Within GGA-PBEsol, PtPdSi (space group I-4m2) is found to have a near-Fermi-level density of states (DOS, window half-width ≈ 0.4 eV) of 0.399 states/eV per atom.
Within GGA-PBE, a neutral S vacancy (VS) in shandite-type Ni3Sn2S2 (space group R-3m) (28-atom cell) is found to have a near-Fermi-level density of states (DOS, window half-width ≈ 0.4 eV) of 0.536 states/eV per atom.